Computed values

We ran evGW0 from r2SCAN on LaSeS [P21/c] and found that its lowest direct quasiparticle bandgap at the evGW₀ level is 2.02 eV.
When Sb4Te3Se3 [Cm] is calculated with evGW0 from r2SCAN, the lowest direct quasiparticle bandgap at the evGW₀ level is 0.33 eV.
When distorted-rutile NbO₂ [I4₁/a] is calculated with evGW0 from r2SCAN, the lowest direct quasiparticle bandgap at the evGW₀ level is 1.50 eV.
We ran evGW0 from r2SCAN on chalcopyrite ZnSiAs₂ and found that its lowest direct quasiparticle bandgap at the evGW₀ level is 1.98 eV. Measurements on it find a smallest direct gap of 2.13 eV (300 K, A transition, electroreflectance).
When Zn3(BO3)(PO4) [Pna21] is calculated with evGW0 from r2SCAN, the lowest direct quasiparticle bandgap at the evGW₀ level is 6.79 eV.
We ran evGW0 from r2SCAN on PbSn₄Te₅ [I4/mmm] and found that its lowest direct quasiparticle bandgap at the evGW₀ level is 0.43 eV.
When monoclinic Y₂MoO₆ is calculated with evGW0 from r2SCAN, the lowest direct quasiparticle bandgap at the evGW₀ level is 4.52 eV.
We ran evGW0 from r2SCAN on AuPO₄ [C2/c] and found that its lowest direct quasiparticle bandgap at the evGW₀ level is 4.65 eV.